First-principles data

| formula | space group | system | experiment | theory | remark | result |
|---|---|---|---|---|---|---|
| In6 S1 Se5 | Cm | two-dimensional crystal, 1-layer-thick film | - | rev-vdW-DF2 | doubtful | electron affinity χ 4.73 eV |
| GaAl2PAs2 | Imm2 | neutral As vacancy, 30-atom cell, from the pure elements | - | PBE+D3(BJ) | doubtful: it includes the strain energy of another functional's geometry | formation energy E_f 3.99 eV |
| matteuccite (NaH3SO5) | - | - | formation enthalpy = -1421.7 kJ/mol, or -1.4735 eV/atom (298.15 K) | DFT-LDA | doubtful: it includes the strain energy of another functional's geometry | formation energy from the elements -1.65 eV per atom |
| 2H-MoSe2 | - | - | band gap = 1.1 eV (2H, indirect) | LDA (VWN) | - | calculated widest gap in the density of states around E_F 0.800 eV; calculated occupied-unoccupied gap 0.800 eV |
| Mo1 Nb2 S10 W2 | - | substitutional As impurity at the S site (site 4 of 5) in a sheet, substitution level 1/20 | - | DFT (PBEsol) | - | electron work function 5.89 eV |
| Nb1 O4 Y1 (001) | P2/c | 5.3 Å thick film | - | DFT (PBEsol) | doubtful: the cells may differ in a second way, such as a distortion that only some of them made, so their differences needn't come from the stated change | surface energy per unit area 0.93 J m-2 |
| Mg5 O6 Zn1 | P31m | neutral Mg vacancy (site 1 of 2), supercell of 36 atoms | - | DFT (r2SCAN) | - | total spin moment m_s of the cell 2 μB; maximum site-projected spin moment 0.414 μB |
| Ruddlesden–Popper KLaTiO4 (100) | - | 5.7 Å thick film | - | DFT (PBEsol) | - | electron affinity χ 1.95 eV |
| As3 Ga2 In2 Sb1 | Pmm2 | - | - | DFT-LDA | - | cell volume per atom 26.1 Å3/atom |
| Mo3 S4 Se4 Ti1 | Pmm2 | neutral Mo vacancy (site 1 of 3), supercell of 24 atoms | - | rev-vdW-DF2 | - | average DOS within approximately ±0.4 eV of the Fermi level 0.186 states/eV per atom |
| ordered InP0.5Sb0.5 | R-3m | substitutional Sn impurity at the Sb site, 25% Sn-doped | - | DFT (PBEsol) | - | average DOS within approximately ±0.4 eV of the Fermi level 0.432 states/eV per atom |
| Al2 Ga1 O6 Sc1 | R3 | substitutional Si impurity at the Ga site, substitution level 1/4 | - | hybrid DFT (HSE06) | doubtful: the moment doesn't fit the electron count, so bands are partly filled on this k-mesh | calculated widest gap in the density of states around E_F 6.375 eV; calculated occupied-unoccupied gap 0.000 eV; total spin moment m_s of the cell 0.750 μB; maximum site-projected spin moment 0.185 μB |
| Be3 Bi1 P1 | Pmm2 | - | - | SevenNet-0 (machine-learned potential) | doubtful: it relaxed to a cell whose proportions differ from the given one's by over 8% | cell volume per atom 16.8 Å3/atom |
| SnGeS3Se | P1 | Br substituting for S (site 1 of 3), 1 in 18 | - | DFT-LDA | doubtful: it includes the strain energy of another functional's geometry | substitution energy 0.41 eV |
| Hg3SSeBr2 | C2 | - | - | DFT (PBE) | - | a-axis lattice constant 13.46 Å; b 9.560 Å; c lattice constant 9.559 Å; lattice angle β of the conventional cell 134.7 degrees |
| BAs | I-4m2 | neutral O interstitial, under -0.8% of biaxial strain in the (001) plane, 32-atom cell | undoped BAs (F-43m): band gap = 1.8 eV (approximate value) | PBE0 | - | calculated widest gap in the density of states around E_F 2.367 eV; calculated occupied-unoccupied gap 2.367 eV |
| antifluorite K2Se | - | - | formation enthalpy = -1.287 eV/atom | DFT (PBE) | doubtful: it includes the strain energy of another functional's geometry | formation energy from the elements -1.08 eV per atom |
| α-quartz SiO2 (0001) | P3121 | 16.4 Å thick film | SiO2 (amorphous): ionisation energy = 9.4 eV | DFT (PBE) | - | valence band maximum below the vacuum level 8.36 eV |
| WReMoS6 | - | sheet | - | PET-OMat-S (machine-learned potential) | doubtful: the cell and its end members may not have kept one structure | E_mix (reference: WMo2S6 and WRe2S6 sheets of the same type) -32.12 meV/atom |
| MgCdZn3Se5 | R3m | (11-20) surface, 8.2 Å film | - | hybrid DFT (HSE06) | - | calculated band-gap energy 2.98 eV |
| NiSi2 | I4/mcm | (100) surface, 5.5 Å film | NiSi2 (Fm-3m): work function = 5.03 eV | DFT (r2SCAN) | - | electron work function 4.91 eV |
| WMo3Co4 | P-6m2 | Pt substituting for Co (next to 6 Co, 3 Mo and 3 W), 25% Pt | - | DFT (PBEsol) | - | spin polarization near the Fermi level -9.43 % |
| Cd3 S1 Se2 (010) | Imm2 | 19.1 Å thick film | - | WC | doubtful: it includes the strain energy of another functional's geometry | surface energy per unit area 0.33 J m-2 |
| rocksalt TaC | Fm-3m | substitutional Mn impurity at the Ta site, substitution level 1/16 | - | DFT (PBEsol) | - | average DOS within approximately ±0.4 eV of the Fermi level 0.368 states/eV per atom; spin polarization near the Fermi level 6.74 %; total spin moment m_s of the cell 1.87 μB; maximum site-projected spin moment 2.392 μB |
| Be1 Hg1 Te4 Zn2 | Pm | neutral native Te interstitial, 32-atom supercell, referenced to the pure elements | - | DFT (PBEsol) | - | formation energy E_f 1.43 eV |
| La1 Y1 (10-10) | P63/mmc | 12.7 Å thick film | - | DFT (PBE) | - | average DOS within approximately ±0.2 eV of the Fermi level 1.797 states/eV per atom |
| Br1 Cs2 I5 Pb2 | I4/mmm | - | - | DFT (r2SCAN) | - | calculated band-gap energy 1.73 eV |
| SnGeBiSb3Te8 | Cm | - | - | HSE06@PBE | doubtful: the step to a band edge, which was taken from another method's bands, may not hold here | calculated band-gap energy 0.25 eV |
| Ni (111) | - | 6.1 Å thick film | - | DFT (PBE) | doubtful | magnetic moment 0.65 μ_B/atom |
| H2CrO2 | Cmc21 | sheet, 2 layers | - | HSEsol | not the ground state | electron affinity χ 1.49 eV |
| WO3 | Pmmn | Ta substituting for W, under -1% of biaxial strain in the (100) plane, 1 in 8 | - | DFT-LDA | doubtful | total spin moment m_s of the cell 0.006 μB; maximum site-projected spin moment 0.002 μB |
| Au1 Ir1 Ni2 (110) | Pmmm | 6.5 Å thick film | - | DFT (PBE) | - | surface energy per unit area 1.54 J m-2 |